[optB88-vdW//rev-vdW-DF2] Ta((CH3)3CN)(N(CH3)2)N adsorbed on N-terminated ε-TaN(10-11) (remark: the same calculation in rev-vdW-DF2 missed its lab check): formation energy (against Ta(s), CH4(g), NH3(g) and H2(g)) = -0.14 eV
[harmonic transition-state theory on optB88-vdW//rev-vdW-DF2] CH3I(a) → CH3(a) + I(a) on Al3Sc(111)-Al/Sc (remark: the same calculation in rev-vdW-DF2 missed its lab check on barriers): log10 of the forward rate constant in s⁻¹ (200 °C) = 6.4, log10 of the forward rate constant in s⁻¹ (300 °C) = 7.5, log10 of the forward rate constant in s⁻¹ (400 °C) = 8.3, log10 of the backward rate constant in s⁻¹ (300 °C, per site at unit coverages) = -5.5, log10 of the reaction probability per collision from the gas (300 °C) = -0.9
[harmonic transition-state theory on optB88-vdW//rev-vdW-DF2] dissociation of adsorbed HCOOH into adsorbed CHOH and O on F-precovered Mo(110) (10.7 F atoms per nm²), 1.12 nm² surface supercell (remark: the same calculation in rev-vdW-DF2 missed its lab check on clean surfaces' barriers; the layer has a lower arrangement that the search missed; the layer rearranges into a higher form than its reference, and a lower one may exist; the barrier may be far too high, as the top wasn't joined to the reactant; any barrier to entering the layer is left out; no saddle, as the path falls straight to the products): log10 of the reaction probability per collision from the gas (300 °C, if the layer doesn't block it) = 0.0
[LAK on r2SCAN geometries] amorphous InZnO_x (In/Zn = 1/1), In atom (bonded to 6 O; 3.39 Å from the defect) at an O vacancy (charge +2; the missing O was bonded to 1 In and 3 Zn; nearest metals Zn at 2.3 Å, Zn at 2.3 Å, Zn at 2.5 Å, In at 2.5 Å and Zn at 3.0 Å) (remark: such values missed their lab check, which had only other elements; a learned potential made the glass): quadrupole coupling C_Q of ¹¹⁵In = 226 MHz
[B2GP-PLYP-D3(BJ)//ωB97X-D3(BJ)] gaseous ZnCpEt, name: (cyclopentadienyl)(ethyl)zinc (remark: not checked against measurements; the ion is at best metastable): adiabatic electron affinity (the anion is rearranged) = -0.15 eV, anion vertical detachment energy (the anion is rearranged) = 0.83 eV
[r²SCAN] H at an interstitial site in amorphous In-Ga-Zn oxide (In:Ga:Zn = 5:1:3 at. ratio), sample #6 (168 atoms), Fermi level at the CBM, relative to ½H2 (remark: a learned potential made the glass; not checked against measurements; the trap may ionise in a larger cell): formation energy at the most stable site (charge -1, as a hydroxyl beside two trapped electrons) = 0.52 eV
[RPBE//rev-vdW-DF2] elementary step Al(C2H5)3* + RhF6* → Al(C2H5)3F* + RhF5* on Al/Rh-terminated RhAl(110) (remark: a lower minimum lies just before the saddle; the saddle is mainly another motion than the bond's breaking; further bonds break past the saddle; the top lies below the separated reactants or products): activation barrier from the separately adsorbed reactants = -0.58 eV
[r2SCAN+rVV10//rev-vdW-DF2] step in which adsorbed MoBr4 and adsorbed SiH3 react to give adsorbed MoBr3 and adsorbed SiH3Br on Si-terminated tetragonal MoSi2(112) (remark: the same calculation in rev-vdW-DF2 missed its lab check; only an estimate, as no saddle converged): activation barrier from the separately adsorbed reactants = 0.32 eV
[r²SCAN] am-InGaZnO4, O atom (bonded to 1 In and 2 Ga; 2.84 Å from the defect) at an O vacancy (charge 0; the missing O was bonded to 2 In and 1 Ga; nearest metals In at 1.4 Å, Ga at 1.7 Å, In at 2.2 Å, Ga at 3.7 Å and Ga at 3.7 Å) (remark: not checked against measurements; a learned potential made the glass; with the core hole its sign may differ): initial-state O 1s binding-energy shift (relative to its element's mean in the defect-free film) = 0.01 eV, initial-state O 1s binding-energy shift (relative to the same atom without the defect) = 0.00 eV
[r2SCAN + T-matrix and Boltzmann transport] monoclinic HfO2 (P21/c), vacancy on O's site, threefold O site, neutral, 1e20 defects/cm³, averaged over directions (remark: this method missed its lab check; the host's anharmonic force constants fit less well than usual; a lower structure may have been missed; this charge state may not be the stable one): lattice thermal conductivity at 300 K (free paths limited by boundaries to 20 nm) = 4.98 W/(m K), lattice thermal conductivity at 300 K (free paths limited by boundaries to 100 nm) = 7.49 W/(m K), lattice thermal conductivity at 300 K (free paths limited by boundaries to 1000 nm) = 10.3 W/(m K)
[ωB97X-D3(BJ)] gaseous SnBr, name: tin monobromide: zero-point energy = 0.016 eV, harmonic wavenumber = 260 cm-1
[transition-state theory on rev-vdW-DF2//r2SCAN+rVV10] Si(100)-(2×1):H with one H per dimer atom, reaction PCl3 → PCl2* + Cl*, 1.18 nm² slab cell, gas phase at 10 Pa (remark: this method missed its lab check on sticking probabilities; with estimated vibrations): log10 of the rate constant of the reaction from the adsorbed state in s⁻¹ (250 °C) = -2.4
[binary-encounter-Bethe (BEB) theory on Hartree-Fock orbitals with an ωB97M-V threshold] gaseous Bi(OtBu)3, name: tris(tert-butoxo)bismuth (remark: not checked against measurements): peak total electron-impact ionization cross section = 39.3 Å², electron energy at the peak of the ionization cross section = 78 eV
[B2GP-PLYP-D3(BJ)//ωB97X-D3(BJ)] the gas-phase dissociative ionization e⁻ + LaMeCl2 → LaMeCl + Cl⁺ + 2 e⁻ (remark: not checked against measurements): thermochemical threshold energy at 0 K = 18.12 eV
[LDA on r2SCAN geometries] CdTe (F-43m), slip by 1/2[1-10] on (111), in the shuffle set, with 2×10²⁰ free electrons per cm³ (remark: not checked against measurements): unstable stacking fault energy (also relaxed sideways) = 383 mJ/m²
[GGA-PBEsol] substitutional Cl on Al sites at the Al3Sc(111)/TiN(111) interface (Ti-terminated TiN), 0.87 nm² of interface per solute atom, surface cell ratio 1:4, relative rotation 0°, residual TiN strain -3.4% / -3.4% (remark: not checked against measurements; an idealized interface, with no sites tried inside the TiN): segregation energy from a substitutional site in bulk Al3Sc (negative if bound) (most stable site) = -0.54 eV
[r2SCAN-D4/SMD//B3LYP-D4] aqueous Si-N bond scission in Si(NH2)F2-N(SiH3)2 (a cluster representing silicon nitride) by HF in the presence of H3O⁺, associative reaction path, 1 M etchant as a preformed complex, 3 added explicit waters (remark: this method missed its lab check): Gibbs energy of the reactant complex relative to the separated reactants (25 °C) = 15.6 kJ/mol, Gibbs energy of the first transition state relative to the separated reactants (Si-F forms and H transfer, 25 °C) = 18.8 kJ/mol, Gibbs energy of the first intermediate relative to the separated reactants (adduct, 25 °C) = -36.2 kJ/mol, Gibbs energy of the second transition state relative to the separated reactants (Si-O forms, 25 °C) = -16.8 kJ/mol, Gibbs energy of the second intermediate relative to the separated reactants (adduct, 25 °C) = -36.1 kJ/mol, Gibbs energy of the third transition state relative to the separated reactants (H transfer, 25 °C) = -25.4 kJ/mol
[r2SCAN-D4//ωB97X-D3(BJ)] gaseous RuOI⁺, singlet, cation of: iodooxoruthenium (remark: the triplet is spin-contaminated, so the true gap may differ much; a ground state's spin is unsure): electronic energy of the triplet relative to the singlet = 0.01 eV
[r²SCAN] wz-GaN:Zn,Ge with 8.33% Zn and 8.33% Ge as percentages of all cation sites, σ = 0, single SQS configuration, Ga40Zn4Ge4N48 (remark: not checked against measurements): lattice constant a = 3.186 Å, lattice constant c = 5.192 Å
[HSE06 ΔSCF on r2SCAN geometries] MgO (Fm-3m), Hf on Mg's site, charge +2, atom: O with 1 Hf at 2.08 Å and 5 Mg at 2.17 Å, 2.1 Å from the defect (remark: such values missed their lab check): core-level O 1s binding-energy shift (relative to the perfect crystal) = 1.57 eV
[DD-r2SCAN] wurtzite GaN, Ga-on-N antisite defect, spin state with total moment 3 μB for defect charge +1 and 2 μB for defect charge 0 (remark: such barriers missed their lab check, and real ones can be far lower): Marcus capture barrier (electron capture at charge +1) = 0.25 eV, classical capture barrier from the configuration-coordinate curves (hole capture at charge 0) = 1.82 eV, Marcus capture barrier (hole capture at charge 0) = 1.34 eV
[PBEsol + defect scattering theory] Cu (Fm-3m), interstitial O: residual resistivity in the dilute limit = 6.71 μΩ cm per at.%
[r2SCAN+rVV10] single Ta atom on freestanding pristine monolayer 1H-MoSe2 (remark: this method missed its lab check; the top is a crossing of two electronic states; the highest hop lies on one face, not in the crossing): energy relative to the free atom (at the transition state for passing through) = -2.12 eV, energy relative to bulk Ta (at the transition state for passing through) = 6.18 eV
[r2SCAN+rVV10] bare Si0.5Ge0.5(100) slab with surface dimers buckled in a p(2 × 2) pattern, N atom (in C4H12NSi; bonded to 2 C and Si, and to Si of the surface) of reacted SiMe2(NMe2)2 (split into C4H12NSi (on Ge and Si) and C2H6N (on Si)), 0.82 nm⁻² coverage (remark: one random arrangement of the alloy; other products may be lower): bond length N-C = 1.49 Å, bond length N-Si = 1.94 Å, bond length N-Si (to the surface) = 1.96 Å, height above the adsorbate-free surface's top heavy atom = 1.1 Å